First-principles data

According to HSEsol, tetragonal ordered Mg0.25Hg0.25Zn0.5Se [No. 121] has an average volume per atom of 24.6 Å³/atom.
At the r2SCAN+rVV10 level, Ti3P-type Ta3Si(101) surface shows a surface energy γ of 3.15 J m⁻².
At the r²SCAN level, rhombohedral Bi2SnSe4(0001) surface [No. 166] shows a valence band maximum below the vacuum level of 5.85 eV.
According to r²SCAN, the (001) surface of TiTa4S10 [C2/m] has an adsorption energy of intact H2O (r²SCAN) of -0.10 eV.
At the r²SCAN level, VSe2I2 [C2/m] shows a rigidity modulus of 8 GPa and a Young's modulus (Y) of 20 GPa.
According to r2SCAN+rVV10, rhombohedral Ba2NiRh(0001) surface [No. 160] has a surface energy γ of 0.29 J m⁻².
According to r2SCAN+rVV10, tetragonal ordered CdTe0.5Se0.25S0.25 [No. 82] has a formation enthalpy of -0.62 eV/atom.
According to r2SCAN+rVV10, rhombohedral Ti8O13 [No. 148] has a computed minimum vertical gap between the valence and conduction bands of 0.30 eV.
According to r2SCAN+rVV10, Ti3Nb2Ge3 [P63/mcm] has an average volume per atom of 16.6 Å³/atom.
According to r2SCAN+U, triclinic Sr16Cu7TiO28 [No. 1] has a rigidity modulus of 57 GPa and a Young's modulus (Y) of 144 GPa.
According to r²SCAN, the (10-14) surface of PrZrN2 [R-3m] (slab: large) has a DFT-r2SCAN NH3 adsorption energy of -0.61 eV.
At the HSEsol level, tetragonal CdGa2SnP4 [No. 121] shows a formation enthalpy of -0.30 eV/atom.
According to r²SCAN, Ba2Rh2Sn [Immm] has a bulk modulus of 46 GPa.
At the r²SCAN level, monoclinic Er2UCo2 [No. 12] shows a bulk modulus of 89 GPa.
At the r²SCAN level, neutral V_Sr in C14 SrMg2 (strontium-rich environment) shows an E_f of 1.66 eV.
According to r2SCAN+rVV10, monoclinic Ag8Cd4TiSi3Te8Se8 [No. 5] has a density ρ of 5.71 g/cc, an energy relative to the most stable decomposition products of 86 meV per atom and a cohesive energy E_c of 3.20 eV/atom.
According to r²SCAN, tetragonal Mn6Ga2N(001) surface [No. 123] has a surface energy γ of 1.23 J m⁻².
At the r2SCAN+rVV10 level, trigonal SrGeTeO6 [No. 149] shows a formation enthalpy of -2.04 eV/atom.
According to r²SCAN, tetragonal ordered Mg0.5Hg0.5Se [No. 122] has a formation enthalpy of -0.85 eV/atom.
At the r2SCAN+rVV10 level, tetragonal potassium hydrogen fluoride shows a formation enthalpy of -2.47 eV/atom. In the lab, it shows a formation enthalpy of -920.1 kJ/mol (tetragonal, 298 K).
According to r2SCAN+rVV10, rhombohedral InSiS3 [No. 148] has a formation enthalpy of -0.74 eV/atom.
At the r2SCAN+rVV10 level, MoSI [F-43m] shows a rigidity modulus of 37 GPa and a Young's modulus (Y) of 90 GPa.
According to r²SCAN, cubic Ho3Ga5O12 (HoGG) [No. 230] has a density ρ of 7.51 g/cc and an energy relative to the most stable decomposition products of -45 meV per atom.
At the r²SCAN level, hexagonal SrPd3Ga2 [No. 191] shows an average volume per atom of 18.4 Å³/atom.
At the r²SCAN level, ScCl [Fm-3m] (no spin) shows a density ρ of 3.76 g/cc, a cohesive energy E_c of 3.72 eV/atom and a D(E_F) of 0.764 per eV per atom.
According to HSE, tetragonal Ag2CuTaTe4 [No. 111] has a computed minimum vertical gap between the valence and conduction bands of 2.26 eV.
At the r2SCAN+rVV10 level, trigonal Li2SnI6 [No. 162] shows a bulk modulus of 13 GPa.
At the the study of adsorption in HSE06 (starting from r2SCAN's structures) level, rhombohedral Ba12CaAu7(11-20) surface [No. 148] shows a hybrid-DFT (HSE06) adsorption energy for *H of -0.471 eV, an adsorption energy E_ads of CO calculated with the HSE06 hybrid functional of -1.03 eV and a HSE06 adsorption energy difference E_ads(H) − E_ads(CO) of 0.55 eV.
According to r²SCAN, Rb2Cu2ThS4 [C2/m] has a density ρ of 4.97 g/cc, an energy relative to the most stable decomposition products of 5 meV per atom and a cohesive energy E_c of 4.43 eV/atom.
At the HSE level, monoclinic Ag3InI6 [No. 5] shows a computed energy band gap of 2.24 eV.
According to r²SCAN, monoclinic SrAlSiN3(010) surface [No. 9] has a valence band maximum below the vacuum level of 3.23 eV.
According to the study of doping limits (r2SCAN+rVV10, against HSE06's band edges), chalcopyrite AGS [No. 122] has an n-type doping limit below the conduction band minimum of 0.72 eV and a p-type Fermi-level pinning energy above the valence-band maximum of -0.14 eV.